Computed values

DFT-PBEsol gives YMoO3 (Pnma) (temperature: 300) (remark: without scattering by spins) a lattice thermal conductivity along the most conductive direction at 300 K from the Boltzmann transport equation with PBEsol of 3.15 W/m-K, a κl,avg (300 K, isotopically pure, BTE, PBEsol) of 2.61 W/m-K, a κL along a at 300 K (PBEsol, phonon BTE) of 3.15 W/m-K, a lattice thermal conductivity along the b axis at 300 K from the Boltzmann transport equation with PBEsol of 2.00 W/m-K and a c-axis lattice thermal conductivity at 300 K (BTE, PBEsol) of 2.66 W/m-K.
ensemble Monte Carlo (on r2SCAN's valleys corrected by HSE06) predicts that Cu3TaTeSe2S (#8) has a relative decrease in electron velocity between the peak-velocity field and twice that field of 8 %, a maximum of the electron velocity–field curve of 0.30 10⁷ cm/s, an electric field to reach 90% of the maximum electron drift velocity of 48 kV/cm, a Monte Carlo electron mobility along the field of 110 cm²/(V s), an electron ⟨E⟩ at 100 kV/cm of 0.114 eV and an electron ⟨v⟩ over the first 50 nm travelled at F = 100 kV/cm of 0.32 10⁷ cm/s.
Boltzmann equation in the hybrid HSE06 gives MnV2O5 (#63) an off-diagonal share of the lattice thermal conductivity at 300 K in an HSE06 BTE calculation of 5.91 % and a mode-averaged phonon linewidth normalized by frequency at 300 K with the HSE06 hybrid functional of 2.5 %.
Boltzmann equation in r2SCAN gives NaScSnO4 (#26) a relative coherence contribution to the lattice thermal conductivity at 300 K (BTE, r2SCAN) of 7.61 %, a κL anisotropy (max/min) at 300 K from the r²SCAN phonon BTE of 3.31, a lattice contribution to the thermal conductivity along the least conducting axis at 300 K, calculated by solving the BTE with the r²SCAN functional of 3.69 W/m-K, a r2SCAN Boltzmann-equation mean phonon linewidth relative to frequency at 300 K of 1.73 % and a κl,avg at T = 300 K (r²SCAN) of 6.68 W/m-K.
time-dependent r2SCAN predicts that HP3-SiS2 has an energy of the dominant peak in the electron energy-loss spectrum from time-dependent DFT of 20.0 eV.
r2SCAN0 predicts that Mg2SnO4 (#36) (remark: without LO-TO splitting) has an ω_max(Γ) of 736 cm-1.
DFT-r2SCAN gives Rh7Pd (Fm-3m) an E_f of 0.1 eV atom⁻¹.
DFT-r2SCAN gives MgBeS2 (I-42d) an E_f of -1.4 eV atom⁻¹.
DFT-HSE06 gives AlAsO3 (Pnma) a computed minimum direct energy gap of 4.91 eV.
DFT-HSE06 gives LiNb2O5 (P1) a volume of 11 Å^3/atom.
DFT-r2SCAN predicts that HgTeO4 (C2/c) (temperature: 300) has a κL along the highest-κ direction at 300 K (r2SCAN, BTE) of 14.23 W/m-K, an isotropic average of the lattice thermal conductivity tensor at 300 K without isotopic disorder (phonon Boltzmann equation, r2SCAN meta-GGA) of 6.32 W/m-K, a relative weight of four-phonon processes in the scattering of heat-conducting phonons at 300 K (r2SCAN Boltzmann transport) of 12.3 %, a κ-weighted median phonon MFP (r2SCAN, BTE, 300 K) of 23.2 nm, an a-axis lattice thermal conductivity at 300 K (r2SCAN, phonon BTE) of 11.28 W/m-K and a κ_lat,b (300 K, BTE, r2SCAN) of 1.08 W/m-K.
G0W0@r2SCAN (with r2SCAN's spin-orbit coupling added) predicts that Y2Ge2O7 (P21/c) has a computed min. direct gap (G0W0, incl. SOC) of 6.79 eV and a computed minimum direct gap minus fundamental gap from G0W0 with spin-orbit coupling of 0.00 eV.
DFT-r2SCAN predicts that the (112) surface of Pd6Si (Cmcm) has a surface energy σ of 1.6 J/m2.
DFT-r2SCAN gives SmNi2Sb2 (#129) an E_f of -0.7 eV atom⁻¹.
DFT-r2SCAN gives Fe5Si2B (I4/mcm) an E_f of -0.2 eV atom⁻¹.
DFT-r2SCAN predicts that NdAg8Zn4 (#139) (remark: 4f moments left out) has a net spin moment of 0.0 Bohr magnetons per atom.
the Boltzmann equation for a metal (on r2SCAN's electron-phonon coupling, with PBEsol's spin-orbit correction) predicts that Hf8N5 (#115) has a r2SCAN electron mean free path at 300 K, including any spin-orbit correction of 3.6 nm, a phonon-limited electrical resistivity at 300 K (r2SCAN, including any spin-orbit correction) of 66.85 μΩ-cm, a r2SCAN resistivity of a square wire of width 8 nm at 300 K, including any spin-orbit correction of 54.2 μΩ-cm, a Drude relaxation time at 300 K of 6.86 fs, a resistivity anisotropy ρ_max/ρ_min (r2SCAN, with any spin-orbit correction) of 2.00 and a ρph(300 K) along the best-conducting direction (r2SCAN, SOC-corrected where applicable) of 44.54 μΩ-cm.
r2SCAN+rVV10 predicts that ordered Cd0.5Zn0.5Te (102) (#122) has a surface energy σ of 0.4 J/m2.
r2SCAN, from the optical spectrum predicts that TaCo4Ga3 (#139) has a Drude plasma frequency of 3.59 eV.
DFT-r2SCAN predicts that Y4ZrN5 (#139) has a ρ of 6.11 g/cm3, a decomposition energy ΔEd (compound minus competing phases) of 25 meV/atom, a crystal binding energy relative to isolated atoms of 6.56 eV atom⁻¹ and a DOS(EF) of 0.14 per eV per atom.
r2SCAN with the coupling to phonons predicts that Mo3B2 (#127) has a Sommerfeld coefficient γ (r2SCAN, SOC-corrected where applicable) of 8.96 mJ/(mol K²).
DFT-r2SCAN gives Hf8C2N3 (#12) a ρ of 13.10 g/cm3, a decomposition energy ΔEd (compound minus competing phases) of 90 meV/atom, a crystal binding energy relative to isolated atoms of 7.40 eV atom⁻¹ and a DOS(EF) of 0.37 per eV per atom.
HSE06, on the structure from r2SCAN+rVV10 gives scheelite-type AgReO4 a high-frequency dielectric constant (HSE06) of 4.07.
DFT-r2SCAN gives Ba4In2Te2Se5 (#44) (temperature: 300) a κL along the highest-κ direction at 300 K (r2SCAN, BTE) of 1.46 W/m-K, an isotropic average of the lattice thermal conductivity tensor at 300 K without isotopic disorder (phonon Boltzmann equation, r2SCAN meta-GGA) of 0.94 W/m-K, a relative weight of four-phonon processes in the scattering of heat-conducting phonons at 300 K (r2SCAN Boltzmann transport) of 10.6 %, a κ-weighted median phonon MFP (r2SCAN, BTE, 300 K) of 20.8 nm, an a-axis lattice thermal conductivity at 300 K (r2SCAN, phonon BTE) of 1.46 W/m-K and a κ_lat,b (300 K, BTE, r2SCAN) of 0.68 W/m-K.